| compound | symmetry | case | experiment | theory | result |
|---|---|---|---|---|---|
| Y3AlS6 | No. 36 | - | - | derived from AMSET without the carriers' screening of phonons (r²SCAN's bands fitted to HSE06's, with spin-orbit coupling), and from the phonons' Boltzmann equation (r²SCAN+rVV10) | peak n-type ZT at 900 K with the lattice thermal conductivity scaled from 300 K 0.28 |
| KY(TeO3)2(101) | No. 62 | - | - | DFT (r2SCAN) | ionization energy 5.5 eV |
| Zr3SnO8 | Fmm2 | - | - | r²SCAN+rVV10 | net magnetization 0.0 μ_B/atom |
| CdInPS | No. 160 | - | - | evGW0 from r²SCAN | evGW0 direct band gap 1.73 eV |
| BiTaO4 | Pnna | temperature: 600, bands: hse06, doping: 19 | - | Boltzmann transport at a constant relaxation time (r²SCAN's bands fitted to HSE06's, with spin-orbit coupling) | p-type Seebeck coefficient S (10¹⁹ cm⁻³, 600 K, CRTA) 583 μV/K; hole inertial (conductivity) effective mass at 600 K for p = 10¹⁹ cm⁻³ 3.20 m_e; Fermi surface complexity factor at a hole concentration of 10¹⁹ cm⁻³ and 600 K 1.7; power factor S²σ at optimal hole doping at 600 K for a relaxation time of 10 fs 31.5 μW/(cm K²); maximum p-type power factor along the best axis at 600 K (τ = 10 fs) 39.4 μW/(cm K²); p-type power factor anisotropy at 600 K (best-axis peak over worst-axis value at the same doping) 1.5 |
| chalcopyrite CdGeP2 | No. 122 | - | - | AMSET without the carriers' screening of phonons (r²SCAN's bands fitted to HSE06's, with spin-orbit coupling) | fraction of hole scattering due to polar phonons in the pure crystal at 600 K 93 %; p-type power factor anisotropy at 600 K (AMSET, best-axis peak over worst-axis value at the same doping) 1.0; doping-optimised p-type AMSET power factor along the most favourable axis at 600 K 32.7 μW/(cm K²); σ (p = 10¹⁹ cm⁻³, 600 K, AMSET) 92 S/cm; AMSET carrier mobility at a p-type doping level of 10¹⁹ cm⁻³ and T = 600 K 57 cm² V⁻¹ s⁻¹ |
| Ba2ThSe4 | No. 55 | - | - | r²SCAN+rVV10 | calculated density 5.76 g/cm³; ΔE vs. competing phases 19 meV atom⁻¹; crystal binding energy relative to isolated atoms 5.35 eV atom⁻¹ |
| β-WB | Cmcm | - | - | r²SCAN, with independent particles | film extinction coefficient at 365 nm 2.46; 365 nm refractive index (RI) of the film 2.22 |
| Hf3MoN6 | No. 36 | - | - | DFT (r2SCAN) | cell volume per atom 12 A^3/atom |
| Ba2CuGa | No. 160 | - | - | DFT (r2SCAN) | width of the hyperbolic energy window 0.00 eV; C* value in CIELAB colour space 16; CIELAB L* 84; red–green coordinate a* -4; CIE 1976 colour parameter b* 15; lowest plasma energy ħω_p over all polarisations 1.96 eV |
| Ta4BeAl | P4/mcc | (100) surface | - | DFT (r2SCAN) | E_surf 2.8 J/m² |
| Hf3Ni3Sb4 | No. 220 | - | - | optB88-vdW | heat of formation -0.5 eV atom⁻¹ |
| RbIn2As2 | No. 12 | - | - | DFT (r2SCAN) | electrical resistivity of a square nanowire 8 nm wide at 300 K (r2SCAN, with any SOC correction) 42.8 μΩ-cm; Drude relaxation time at 300 K (r2SCAN, with any spin-orbit correction) 5.9 fs; phonon-limited resistivity at 77 K from the Ziman formula (r2SCAN, including any spin-orbit correction) 14.67 μΩ-cm; plasma frequency (r2SCAN, with any SOC correction) 3.61 eV; temperature coefficient of the phonon-limited resistivity at 300 K (r2SCAN, with any spin-orbit correction) 0.340 % per K; resistivity anisotropy ρ_max/ρ_min 66.31 |
| Ag2CdGeTe4 | I-4 | - | - | r²SCAN's bands fitted to HSE06's (with spin-orbit coupling) | electronic band gap used (HSE06 hybrid functional, spin-orbit effects included) 0.61 eV |
| SrGa2S4 | No. 66 | - | SrGa2S4 (orthorhombic, Fddd): band gap 4.4 eV | TASK | computed bandgap 3.8 eV |
| LaTaN3 | No. 14 | - | - | DFT (r2SCAN) | calculated density 8.79 g/cm³; ΔE vs. competing phases 59 meV atom⁻¹; crystal binding energy relative to isolated atoms 6.62 eV atom⁻¹ |